DFT results

## Sn diffusion along the symmetrical [11̄0] tilt boundary (Σ = 3, (112) boundary plane) in body-centred cubic Mo
r2SCAN meta-GGA results
remark: this method missed its lab check
energy of substitutional Sn relative to the lowest-energy Sn configuration there: 0.00 eV
relative stability of the Sn_Mo–V_Mo pair (energy above the most stable Sn state there): 2.12 eV